DFT results

orthorhombic Al1 Ga5 La12 (space group Immm); r²SCAN; mean Bader charge (La) 0.83 e; mean Bader charge (Ga) -1.60 e; mean Bader charge (Al) -1.99 e
tetragonal Br2 Co1 O2 Sr2 (space group I4/mmm); r2SCAN+U+rVV10; mean Bader charge (Sr) 1.57 e; mean Bader charge (Co) 1.25 e; mean Bader charge (O) -1.41 e; mean Bader charge (Br) -0.78 e
hexagonal Sc1 Zn2 (space group P63/mmc); r²SCAN; mean Bader charge (Sc) 1.45 e; mean Bader charge (Zn) -0.72 e
NbW6Mo3 (space group P21/m); r²SCAN; mean Bader charge (Nb) 0.78 e; mean Bader charge (W) -0.17 e; mean Bader charge (Mo) 0.08 e
tetragonal Mo1 Ti5 Zn4 (space group P4/mmm); r²SCAN; mean Bader charge (Ti) 1.11 e; mean Bader charge (Mo) -1.26 e; mean Bader charge (Zn) -1.07 e
orthorhombic Ni1 Sn3 Sr2 (space group Fmmm); r²SCAN; mean Bader charge (Sr) 1.41 e; mean Bader charge (Ni) -0.62 e; mean Bader charge (Sn) -0.73 e
cubic C1 In2 La6 O1 (space group Fm-3m); r²SCAN; mean Bader charge (La) 1.24 e; mean Bader charge (In) -1.94 e; mean Bader charge (C) -2.08 e; mean Bader charge (O) -1.48 e
orthorhombic Mn6 Mo2 P3 (space group Pmmn); r²SCAN; mean Bader charge (Mo) 0.60 e; mean Bader charge (Mn) 0.42 e; mean Bader charge (P) -1.24 e
monoclinic Ir1 Nb6 Ru5 (space group Cm); r²SCAN; mean Bader charge (Nb) 1.14 e; mean Bader charge (Ru) -1.06 e; mean Bader charge (Ir) -1.57 e
trigonal C1 N1 P2 Zr4 (space group P-3m1); r²SCAN; mean Bader charge (Zr) 1.83 e; mean Bader charge (C) -2.14 e; mean Bader charge (P) -1.61 e; mean Bader charge (N) -1.95 e
orthorhombic Nb1 Ni2 Rh1 (space group Pmmn); r²SCAN; mean Bader charge (Nb) 1.36 e; mean Bader charge (Ni) -0.31 e; mean Bader charge (Rh) -0.75 e
orthorhombic Ca3 In2 Zn1 (space group Cmmm); r²SCAN; mean Bader charge (Ca) 1.30 e; mean Bader charge (Zn) -1.26 e; mean Bader charge (In) -1.33 e
hexagonal As1 S3 Se1 Tl3 (space group P63); r2SCAN+rVV10; mean Bader charge (Tl) 0.57 e; mean Bader charge (As) 1.04 e; mean Bader charge (Se) -0.52 e; mean Bader charge (S) -0.75 e
tetragonal ordered LaPd2Sb1.5As0.5 (space group P-4m2); r²SCAN; mean Bader charge (La) 1.62 e; mean Bader charge (Pd) -0.64 e; mean Bader charge (Sb) -0.10 e; mean Bader charge (As) -0.38 e
tetragonal Cr1 Rh5 Zn4 (space group P4/mmm); r²SCAN; mean Bader charge (Cr) 0.99 e; mean Bader charge (Rh) -0.56 e; mean Bader charge (Zn) 0.45 e
tetragonal Ag3 Ni1 Y4 (space group P4/mmm); r²SCAN; mean Bader charge (Y) 1.56 e; mean Bader charge (Ni) -1.67 e; mean Bader charge (Ag) -1.52 e
Ca5Cu2In (space group I4/mcm); r²SCAN; mean Bader charge (Ca) 1.26 e; mean Bader charge (Cu) -1.71 e; mean Bader charge (In) -2.89 e
trigonal Ag1 Ni2 Te3 (space group P-3m1); r²SCAN; mean Bader charge (Ag) 0.18 e; mean Bader charge (Ni) 0.05 e; mean Bader charge (Te) -0.09 e
rhombohedral Al9 Ba1 Sr4 (space group R-3m); r²SCAN; mean Bader charge (Ba) 1.14 e; mean Bader charge (Sr) 1.23 e; mean Bader charge (Al) -0.67 e
tetragonal Co1 Fe2 N1 Pt1 (space group P4/mmm); r²SCAN; mean Bader charge (Fe) 0.95 e; mean Bader charge (Co) 0.62 e; mean Bader charge (Pt) -1.06 e; mean Bader charge (N) -1.46 e
orthorhombic Nb2 O7 Sr2 (space group Cmcm); r²SCAN; mean Bader charge (Sr) 1.66 e; mean Bader charge (Nb) 2.86 e; mean Bader charge (O) -1.29 e
triclinic Br1 I4 Rb1 (space group P-1); r2SCAN+rVV10; mean Bader charge (Rb) 0.85 e; mean Bader charge (I) -0.11 e; mean Bader charge (Br) -0.41 e
Y8CuSe7 (space group Fm-3m); r²SCAN; mean Bader charge (Y) 1.70 e; mean Bader charge (Cu) -2.35 e; mean Bader charge (Se) -1.60 e
monoclinic Au2 C1 La6 Rh1 (space group P21/c); r²SCAN; mean Bader charge (La) 1.28 e; mean Bader charge (Rh) -1.71 e; mean Bader charge (Au) -1.98 e; mean Bader charge (C) -2.02 e